DFT results

r2SCAN run on TlSbB2O6 (space group Cc) finished: electron density-of-states effective mass = 2.1 m_0, effective density of states in the conduction band at 300 K = 7.6e+19 cm⁻³, spacing of the two lowest CBs = 1.38 eV, effective mass (holes) = 4.4 m_0, hole DOS effective mass = 6.7 m_0, NV (300 K) = 4.3e+20 cm⁻³